First-principles data

| Compound | Space group | Case | expt. | Theory | Remark | Calculated bandgap energy [eV] |
|---|---|---|---|---|---|---|
| bct Sn | I4/mmm, no. 139 | (101)-oriented surface, 12.8-Å-thick slab | bulk Sn (α): band gap = 0.0 eV (300 K, direct) | HSE06 hybrid DFT | - | 0.00 |
| ordered Mg0.5Zn0.5Se | Cmmm, no. 65 | - | - | HSE06 hybrid DFT | - | 2.90 |
| Sn2SSe3 | Cm | - | - | GW (G0W0 from PBE) | - | 1.44 |
| VB3 | C2/m, no. 12 | - | - | BLYP | - | 0.00 |
| In3AuNi2Y3 | P-62m, no. 189 | (10-10)-oriented surface, 6.5-Å-thick slab | - | HSE06 hybrid DFT | - | 0.00 |
| PdLaSb2 | P4/nmm, no. 129 | (100)-oriented surface, 9.0-Å-thick slab | - | r2SCAN meta-GGA | - | 0.00 |
| MgIrZn | - | (110) film, about 9 Å thick, with Cd for the outermost Mg | - | r2SCAN meta-GGA | - | 0.00 |
| Ga4Co2Zr3 | C2/m, no. 12 | (010)-oriented surface, 8.1-Å-thick slab | - | DFT (PBEsol) | - | 0.00 |
| MgSc4Al5 | P4/mmm | (101) surface, 6.2 Å film | - | HSE06 hybrid DFT | - | 0.00 |
| BiCs3Te3 | R3m, no. 160 | - | - | B3LYP | - | 2.10 |
| SnFeMn2 | F-43m, no. 216 | (110)-oriented surface, 6.3-Å-thick slab | - | r2SCAN meta-GGA | - | 0.00 |
| IrKF6 | - | thin (11-20)-oriented layer, ~8 Å thick, indexed on the ordered crystal's axes, outermost F replaced by Br | - | HISS | doubtful: the cells may be in different spin or electronic states, so their differences needn't come from the stated change | 0.99 |
| Al4GaN2P3 | I-4m2, no. 119 | (100)-oriented surface, 7.2-Å-thick slab | - | HISS | - | 1.64 |
| NbRh | P2/m | - | NbRh (phase not stated): band gap = 0 eV (a metal, no gap) | HSE03 | - | 0.00 |
| Bi2FeF8 | C2/m, no. 12 | (010)-oriented surface, 7.3-Å-thick slab | - | HSE06 hybrid DFT | - | 2.95 |
| ordered Cd0.6Zn0.4S | - | thin (100)-oriented layer, around 8 Å thick, {110} surface in the parent cubic setting | - | HSE06 hybrid DFT | - | 2.99 |